- InGaZnO4 quenched into the amorphous state at 270 K ps⁻¹, Ga atom (bonded to 4 O; 3.48 Å from the defect) at interstitial H (charge -1; as a hydroxyl; nearest metals Ga at 2.2 Å, In at 2.6 Å, In at 2.6 Å, Zn at 2.9 Å and In at 3.4 Å): LAK on r2SCAN geometries (remark: such values missed their lab check; a learned potential made the glass; it may ionize in a larger cell; metals trap two of the electrons, and in HSE06 such forms are almost never as stable as charge +1) ⁷¹Ga NMR quadrupolar coupling parameter C_Q -9.2 MHz